At the DFT (PBE) level, rhombohedral ordered Ga0.5Al0.5As0.5Sb0.5 [No. 160] (remark: without LO-TO splitting) shows an ω_max(Γ) of 343 1/cm.
According to PET-OMAD-S (machine-learned potential), cubic NbNiSi [No. 216] has a softest optical mode frequency at q = 0 (negative if unstable) of 256.5 1/cm.
At the DFT (PBE) level, trigonal ordered MnS0.5Se0.5 [No. 156] (+1.6% biaxial strain in the (10-10) plane) (remark: not the ground state) shows a mean Fermi velocity ⟨v_F⟩ of 1.605 10⁵ m/s, a maximum atom-resolved spin moment of 4.179 μB, a strain energy of 2.339 meV/atom and a mean biaxial stress (tension positive) of 1.000 GPa.
According to MACE-MPA-0 (machine-learned potential), monoclinic Ag2NiSn [No. 6] has a ΔH_f of 0.0 eV/atom.
According to DFT (PBEsol), tetragonal CaCuNiP2 [No. 119] has a ΔH_f of -0.8 eV/atom.
According to PBEsol+D3(BJ), orthorhombic Cd3SeTe2 [No. 44] (+2.25% biaxial strain in the (001) plane) has a harmonic average of the effective mass of holes over crystal directions of 0.114 m_0.
At the rSCAN level, GeSi2 [P-3m1] (-2.4% uniaxial strain along [1-100]) shows a volume per atom of 21 A^3/atom.
At the revPBE level, rhombohedral Co2NiCu2 [No. 160] shows a DOS within ~0.2 eV of E_F of 0.742 states/eV per atom, a spin polarization around the Fermi energy of -54.49 % and a maximum atom-resolved spin moment of 1.686 μB.